DFT results

Task: estimate the DFT-r2SCAN result for monoclinic Ti4V2In3C3 (C2/c, #15).
Answer: electrons per atom (filled shells, Ti 3d) 2.8, band centre from the Fermi level (filled shells, Ti 3d) -2.50 eV, electrons per atom (filled shells, V 3d) 3.8, band centre from the Fermi level (filled shells, V 3d) -2.41 eV, electrons per atom (filled shells, In 5s) 1.1 and band centre from the Fermi level (filled shells, In 5s) -5.79 eV

Q: What does r2SCAN+U+rVV10 give for monoclinic WF5 (C2/c, #15)?
A: The electrons per atom (filled shells, W 5d) is 2.9, the band centre from the valence band top (filled shells, W 5d) is -5.51 eV, the electrons per atom (filled shells, F 2p) is 5.5 and the band centre from the valence band top (filled shells, F 2p) is -4.94 eV.

Q: What does r2SCAN+rVV10 give for tetragonal Sr8As5Br (I-4, #82)?
A: The electrons per atom (filled shells, As 4s) is 1.8, the band centre from the valence band top (filled shells, As 4s) is -9.17 eV, the electrons per atom (filled shells, As 4p) is 5.0, the band centre from the valence band top (filled shells, As 4p) is -1.11 eV, the electrons per atom (filled shells, Br 4p) is 5.7 and the band centre from the valence band top (filled shells, Br 4p) is -5.21 eV.

Q: What does DFT-r2SCAN give for cubic Fe2TaIn (Fm-3m, #225)?
A: The electrons per atom (filled shells, Fe 3d) is 6.8, the band centre from the Fermi level (filled shells, Fe 3d) is -2.17 eV, the electrons per atom (filled shells, Ta 5d) is 4.2, the band centre from the Fermi level (filled shells, Ta 5d) is -2.23 eV, the electrons per atom (filled shells, In 5s) is 1.1 and the band centre from the Fermi level (filled shells, In 5s) is -7.00 eV.

Task: estimate the r2SCAN+rVV10 result for monoclinic Sr6BiP2I3 (C2/m, #12).
Answer: electrons per atom (filled shells, Bi 6s) 1.8, band centre from the valence band top (filled shells, Bi 6s) -9.63 eV, electrons per atom (filled shells, Bi 6p) 5.0, band centre from the valence band top (filled shells, Bi 6p) -0.96 eV, electrons per atom (filled shells, P 3p) 5.0 and band centre from the valence band top (filled shells, P 3p) -1.39 eV

Task: estimate the DFT-r2SCAN result for monoclinic Hf2ZrNi3PdAs4 (Pm, #6).
Answer: electrons per atom (filled shells, Pd 4d) 9.1, band centre from the Fermi level (filled shells, Pd 4d) -4.02 eV, electrons per atom (filled shells, As 4s) 1.5, band centre from the Fermi level (filled shells, As 4s) -12.29 eV, electrons per atom (filled shells, As 4p) 3.8 and band centre from the Fermi level (filled shells, As 4p) -4.47 eV

Task: estimate the DFT-r2SCAN result for monoclinic Ni3Cu4Au2 (C2/m, #12).
Answer: electrons per atom (filled shells, Ni 3d) 9.0, band centre from the Fermi level (filled shells, Ni 3d) -1.36 eV, electrons per atom (filled shells, Cu 3d) 9.8, band centre from the Fermi level (filled shells, Cu 3d) -2.69 eV, electrons per atom (filled shells, Au 5d) 9.7 and band centre from the Fermi level (filled shells, Au 5d) -5.18 eV

Q: What does DFT-r2SCAN give for Sr5GeSi2 (I4/mcm)?
A: The electrons per atom (filled shells, Ge 4s) is 1.7, the band centre from the Fermi level (filled shells, Ge 4s) is -7.36 eV, the electrons per atom (filled shells, Ge 4p) is 4.3, the band centre from the Fermi level (filled shells, Ge 4p) is -1.07 eV, the electrons per atom (filled shells, Si 3p) is 4.0 and the band centre from the Fermi level (filled shells, Si 3p) is -1.45 eV.

Q: What does DFT-r2SCAN give for tetragonal Ca2BiH (P4/nmm, #129)?
A: The electrons per atom (filled shells, Bi 6s) is 1.8, the band centre from the valence band top (filled shells, Bi 6s) is -10.24 eV, the electrons per atom (filled shells, Bi 6p) is 4.9, the band centre from the valence band top (filled shells, Bi 6p) is -1.60 eV, the electrons per atom (filled shells, H 1s) is 1.6 and the band centre from the valence band top (filled shells, H 1s) is -4.56 eV.

Q: What does r2SCAN+rVV10 give for triclinic C12H24MnN6O8 (P-1, #2)?
A: The electrons per atom (filled shells, N 2p) is 3.5, the band centre from the valence band top (filled shells, N 2p) is -5.88 eV, the electrons per atom (filled shells, H 1s) is 0.5, the band centre from the valence band top (filled shells, H 1s) is -7.70 eV, the electrons per atom (filled shells, Mn 3d) is 5.2 and the band centre from the valence band top (filled shells, Mn 3d) is -1.97 eV.

Q: What does r2SCAN+rVV10 give for triclinic C8H10BLiO10 (P-1, #2)?
A: The electrons per atom (filled shells, H 1s) is 0.8, the band centre from the valence band top (filled shells, H 1s) is -5.03 eV, the electrons per atom (filled shells, B 2p) is 1.1, the band centre from the valence band top (filled shells, B 2p) is -7.99 eV, the electrons per atom (filled shells, C 2p) is 2.4 and the band centre from the valence band top (filled shells, C 2p) is -5.39 eV.

Task: estimate the DFT-r2SCAN result for hexagonal Ga2(HPO3)3 (P63/m, #176).
Answer: electrons per atom (filled shells, P 3p) 1.5, band centre from the valence band top (filled shells, P 3p) -4.90 eV, electrons per atom (filled shells, O 2p) 5.0 and band centre from the valence band top (filled shells, O 2p) -2.39 eV

Task: estimate the r2SCAN+rVV10 result for orthorhombic La2BiAs3 (Imm2, #44).
Answer: electrons per atom (filled shells, La 5d) 1.9, electrons per atom (filled shells, La 4f) 0.2, band centre from the valence band top (filled shells, La 4f) -1.08 eV, electrons per atom (filled shells, Bi 6s) 1.9, band centre from the valence band top (filled shells, Bi 6s) -10.59 eV and electrons per atom (filled shells, Bi 6p) 2.5

Task: estimate the DFT-r2SCAN result for monoclinic Sc3MgCo (P21/m, #11).
Answer: electrons per atom (filled shells, Sc 3d) 1.9, band centre from the Fermi level (filled shells, Sc 3d) -1.25 eV, electrons per atom (filled shells, Co 3d) 7.9 and band centre from the Fermi level (filled shells, Co 3d) -2.22 eV

Q: What does DFT-r2SCAN give for Sc3Pt4Al4 (Immm)?
A: The electrons per atom (filled shells, Sc 3d) is 1.7, the band centre from the Fermi level (filled shells, Sc 3d) is -2.32 eV, the electrons per atom (filled shells, Pt 5d) is 9.1, the band centre from the Fermi level (filled shells, Pt 5d) is -3.96 eV, the electrons per atom (filled shells, Al 3p) is 2.3 and the band centre from the Fermi level (filled shells, Al 3p) is -3.60 eV.

Task: estimate the r2SCAN+U result for orthorhombic LaNiO3 (Pnma, #62).
Answer: electrons per atom (filled shells, La 5d) 1.1, band centre from the Fermi level (filled shells, La 5d) -3.21 eV, electrons per atom (filled shells, La 4f) 0.2, band centre from the Fermi level (filled shells, La 4f) -2.32 eV, electrons per atom (filled shells, Ni 3d) 8.0 and band centre from the Fermi level (filled shells, Ni 3d) -3.81 eV